DFT results

Ba2AcAg5Se6 (space group C2/m) by r2SCAN+rVV10 => band centre from the valence band top (filled shells, Ac 5f) -2.11 eV, electrons per atom (filled shells, Se 4p) 5.0, band centre from the valence band top (filled shells, Se 4p) -2.38 eV
BiCdSe2Cl (space group C2/m) by r2SCAN+rVV10 => band centre from the valence band top (filled shells, Se 4p) -2.12 eV, electrons per atom (filled shells, Cl 3p) 5.7, band centre from the valence band top (filled shells, Cl 3p) -2.53 eV
Tl3W2Cl9 (space group P63/mmc) by r2SCAN+U+rVV10 => band centre from the valence band top (filled shells, Cl 3p) -2.91 eV
CsLaCd2Cl8 (space group No. 2) by r2SCAN+rVV10 => band centre from the valence band top (filled shells, Cd 4d) -6.64 eV, electrons per atom (filled shells, Cl 3p) 5.6, band centre from the valence band top (filled shells, Cl 3p) -1.32 eV
HgGa4P4Se (space group R3m) by DFT-r2SCAN => band centre from the valence band top (filled shells, P 3p) -3.43 eV, electrons per atom (filled shells, Se 4p) 4.9, band centre from the valence band top (filled shells, Se 4p) -2.69 eV
CsLuZnS3 (space group No. 63) by r2SCAN+rVV10 => band centre from the valence band top (filled shells, Zn 3d) -6.19 eV, electrons per atom (filled shells, S 3p) 5.0, band centre from the valence band top (filled shells, S 3p) -1.88 eV
GaAtCl (space group No. 12) by r2SCAN+rVV10 => band centre from the valence band top (filled shells, Cl 3p) -2.58 eV
SrLaAuTe2Se (space group No. 63) by r2SCAN+rVV10 => band centre from the valence band top (filled shells, Te 5s) -10.69 eV, electrons per atom (filled shells, Te 5p) 4.8, band centre from the valence band top (filled shells, Te 5p) -2.13 eV, electrons per atom (filled shells, Se 4p) 4.9, band centre from the valence band top (filled shells, Se 4p) -2.93 eV
Cs2AgU2S6 (space group No. 12) by r2SCAN+rVV10 => band centre from the valence band top (filled shells, U 5f) -1.40 eV, electrons per atom (filled shells, S 3p) 4.6, band centre from the valence band top (filled shells, S 3p) -2.96 eV
Cu2HgSiTeS3 (space group No. 8) by DFT-r2SCAN => band centre from the valence band top (filled shells, Te 5s) -11.67 eV, electrons per atom (filled shells, Te 5p) 4.6, band centre from the valence band top (filled shells, Te 5p) -3.13 eV, electrons per atom (filled shells, S 3p) 4.8, band centre from the valence band top (filled shells, S 3p) -4.21 eV
Cs2BaThSe4 (space group No. 10) by r2SCAN+rVV10 => band centre from the valence band top (filled shells, Th 5f) -0.78 eV, electrons per atom (filled shells, Se 4p) 5.0, band centre from the valence band top (filled shells, Se 4p) -1.15 eV
SrLaAgTeS2 (space group No. 63) by r2SCAN+rVV10 => band centre from the valence band top (filled shells, Te 5s) -10.72 eV, electrons per atom (filled shells, Te 5p) 4.9, band centre from the valence band top (filled shells, Te 5p) -2.09 eV, electrons per atom (filled shells, S 3p) 5.0, band centre from the valence band top (filled shells, S 3p) -2.49 eV